Q: What does r²SCAN+rVV10 give for strontium tin sulfide (SrSnS₂) [R3̄m]?
A: The magnetic moment is 0.00 μB per atom.

Q: What does vdW-DF3-opt2 give for beta-SnSe [Cmcm]?
A: The exfoliation energy is 32.0 meV/Å².

Task: estimate the DFT-r2SCAN result for vanadium gold carbide (V₃AuC₂) [P3̄m1].
Answer: density 9.17 g/cm³, cohesive energy 5.95 eV/atom and states at Fermi level 0.44 per eV per atom

Task: estimate the r²SCAN+rVV10 result for (CO₂)(TeF₆) [R3̄].
Answer: hole self-trapping energy 0.39 eV and depth of the self-trapped hole's level 0.74 eV

Task: estimate the DFT-r2SCAN result for LaRuSnH [Pnma].
Answer: magnetic moment 0.00 μB per atom

Q: What does r²SCAN+rVV10 give for Cs₂HgSiTe₄ [P1̄]?
A: The density is 5.14 g/cm³, the energy above competing phases is 12 meV/atom and the cohesive energy is 2.82 eV/atom.

Q: What does r²SCAN+rVV10 give for Ba₂LuHO₃ [P4/nmm]?
A: The density is 6.52 g/cm³, the energy above competing phases is -36 meV/atom and the cohesive energy is 5.63 eV/atom.

Q: What does DFT-r2SCAN give for Ba₈Bi₄Sc₃GaO₂₄ [Pm3̄m]?
A: The formation energy is -2.55 eV per atom.

Q: What does DFT-r2SCAN give for calcium gallium germanide (Ca₄GaGe) [P4/mmm]?
A: The volume is 31.8 Å³ per atom.

Q: What does DFT-HSE06 give for zinc tin oxide (Zn₂SnO₄) [R3̄]?
A: The magnetic moment is 0.00 μB per atom.

Task: estimate the DFT-HSE06 result for Zn2I3F [Cmc21].
Answer: magnetic moment 0.00 μB per atom

Q: What does DFT-r2SCAN give for Ca₂WTeO₈ [P2/c]?
A: The density is 5.51 g/cm³, the energy above competing phases is 27 meV/atom and the cohesive energy is 5.49 eV/atom.

Q: What does DFT-r2SCAN give for Mo₃ON [P3̄m1]?
A: The formation energy is -0.75 eV per atom.

Task: estimate the DFT-r2SCAN result for K₃Al₁₂O₄N₁₀ [P4̄2m].
Answer: shear modulus 20 GPa and Young's modulus 47 GPa

Q: What does DFT-PBEsol give for B₁₈C₅N₁₇ [I4̄]?
A: The formation energy is -1.06 eV per atom.

Q: What does DFT-r2SCAN give for ZrTaVCo₃Sn₂Bi [Cm]?
A: The density is 9.86 g/cm³, the energy above competing phases is 63 meV/atom and the cohesive energy is 4.80 eV/atom.

Task: estimate the BEEF-vdW result for intermetallic NdMg₅Ni [Cmcm] (compare: mixture).
Answer: formation energy in BEEF-vdW -0.149 eV per atom, spread of the formation energy over BEEF-vdW's ensemble 0.036 eV per atom, spread of the energy above the mixture of its competing phases 6 meV per atom and share of the ensemble in which it lies below the mixture of its competing phases 81 %

Task: estimate the r²SCAN+rVV10 result for sodium zirconium chloride (Na₂ZrCl₆) [P4₂/mnm].
Answer: formation energy -2.17 eV per atom
As measured, Na2ZrCl6 (P-3m1) has a formation enthalpy of -1835 kJ/mol, or -2.113 eV/atom (298 K).

Q: What does r²SCAN+U+rVV10 give for a (11̄1) slab of TiVO₄(OH) [P1̄]?
A: The ionization energy is 7.51 eV.

Q: What does DFT-r2SCAN give for intermetallic Hf₂Ru₅OsAl₄ [P3̄m1]?
A: The volume is 14.6 Å³ per atom.

Q: What does DFT-r2SCAN give for NaBeB₃O₆ [C222₁]?
A: The density is 2.20 g/cm³ and the cohesive energy is 6.24 eV/atom.

Task: estimate the r²SCAN+rVV10 result for the (0001) surface of Ti2Tc2O11 [R-3m].
Answer: semilocal ionisation energy 8.00 eV and semilocal electron affinity 5.68 eV

Task: estimate the DFT-HSE06 result for lithium magnesium hafnium nitride (Li₂MgHf₂N₄) [Pm].
Answer: calculated least direct gap 3.19 eV and calculated band gap with spin-orbit coupling 2.86 eV

Q: What does DFT-HSE06 give for Al₆TeO₁₂ [R3̄]?
A: The calculated least direct gap is 5.52 eV and the calculated band gap with spin-orbit coupling is 5.52 eV.

Q: What does DFT-HSE06 give for Cu₃POSe₃ [Cm]?
A: The volume is 19.4 Å³ per atom.

Q: What does evGW0 give for zinc-blende GeSi?
A: The calculated band gap is 1.30 eV.
When Si0.5Ge0.5 (alloy, amorphous) is measured, the optical gap is 1.43 eV (film, hydrogenated a-Si,Ge:H, about 50 at.% Ge, magnetron sputtered, Tauc plot).

Task: estimate the DFT-r2SCAN result for lithium thallium fluoride (LiTlF₄) [P6₃mc].
Answer: volume 12.8 Å³ per atom

Q: What does DFT-r2SCAN give for a (010) slab of Ba₃Cu₂ScInO₅Te₂ [Cmcm]?
A: The surface energy is 0.67 J/m².

Q: What does r²SCAN+U give for barium copper oxide (BaCu₂O₄) [P4/mnc]?
A: The bulk modulus is 63 GPa.

Q: What does G0W0@r²SCAN give for Cs₂KB₆O₁₀Br [Cm]?
A: The calculated excess of the least direct gap over the band gap by G0W0, before the exciton is 0.00 eV.

Q: What does DFT-r2SCAN give for strontium hafnium nitride (SrHfN₂) [P4/nmm]?
A: The shear modulus is 47 GPa and the Young's modulus is 126 GPa.

Task: estimate the DFT-r2SCAN result for iron aluminum boride (Fe₅AlB₄) [Pmmm] (element: Al).
Answer: surface energy of the lowest termination of the easiest face 2.35 J/m², work function of the lowest termination of the easiest face 4.91 eV and share of Al in the easiest face as seen from above 13 %